Computed values

DFT (PBE) run on α-tantalum metal, substitutional W (WTa), 1 of 32 replaced finished: substitution energy E_sub = -0.19 eV
DFT (PBE) run on ordered Mg0.5Cd0.5Se (space group P63mc, No. 186), Br-for-Se substitution (BrSe) (next to 1 Cd and 3 Mg), with 25% bromine (remark: doubtful) finished: net spin magnetic moment per cell = 0.151 Bohr magnetons, maximum site-projected spin moment = 0.017 Bohr magnetons
r2SCAN+D3(BJ) run on Sb2SSeTe (space group R3m, No. 160), 2D sheet, layer count 1 finished: E_f = -0.17 eV atom⁻¹
DFT (PBEsol) run on In3Al2P5 (space group R3m), (11-20) surface, 4.1 Å film finished: ionization energy = 5.70 eV
r2SCAN meta-GGA run on α-CrSr2O4 finished: N(E) within ~0.2 eV of EF = 0.425 states/eV per atom, spin polarisation in the vicinity of the Fermi level = 100 %, maximum site-projected spin moment = 2.012 Bohr magnetons
TPSS run on barium titanium tin oxide (Ba3Ti2SnO9) (space group Cmm2, No. 35), N-for-O substitution (NO) (next to 2 Sn), with 5.56% nitrogen finished: net spin magnetic moment per cell = 1 Bohr magnetons, maximum site-projected spin moment = 0.547 Bohr magnetons
r2SCAN+rVV10 run on niobium molybdenum sulfide (NbMo3S8) (space group Pmm2, No. 25), Sb-for-S substitution (SbS) (site 1 of 4), 1 of 16 replaced finished: N(E) within ~0.4 eV of EF = 0.247 states/eV per atom
MACE-MPA-0 (machine-learned potential) run on Si2C (disilicon carbide) (space group Imm2, No. 44), neutral vacancy on the Si sublattice (VSi) (next to 4 Si), 30-atom cell, Si-rich growth conditions finished: E_form = 0.81 eV
SevenNet-l3i5 (machine-learned potential) run on scandium aluminum gallium oxide (ScAl3Ga4O12) (space group R3, No. 146) finished: polycrystalline transverse sound velocity = 4.269 km/s, Debye temperature from elastic wave velocities = 664.2 K
DFT (PBEsol) run on TiAu4 intermetallic (space group I4/m, No. 87), (110)-oriented surface, 4.6 Å thick layer finished: N(E) within ~0.2 eV of EF = 0.839 states/eV per atom
DFT (PBE) run on SnHfSi2O8 (space group P1, No. 1) finished: E_f = -2.54 eV atom⁻¹
SevenNet-l3i5 (machine-learned potential) run on OsSe2 (space group Pnnm) finished: E_f = -0.15 eV atom⁻¹; vs measured: OsSe2 (Pa-3): formation enthalpy -28.7 kcal/mol, or -0.415 eV/atom (298 K)
MACE-MPA-0 (machine-learned potential) run on triclinic Sb₄As₃Br₃ (space group No. 2), neutral antisite Br on the As sublattice (3-fold site), 40 atoms per supercell, pure elements as reference (remark: doubtful: it includes the strain energy of another functional's geometry) finished: E_form = -0.56 eV
DFT (PBE) run on Si3CGe2 (space group P3m1), Sb substituting for Si (next to 1 C), 1 in 12 (remark: doubtful: it includes the strain energy of another functional's geometry) finished: substitution energy E_sub = 1.65 eV
PBE0 run on InGaMgO4 (space group R3m), (11-20) surface, 8.4 Å film finished: ionization energy = 7.32 eV
PET-OMat-S (machine-learned potential) run on PdNiSi2 (space group P21/m), neutral Ni vacancy, 32-atom cell, from the pure elements finished: E_form = 1.72 eV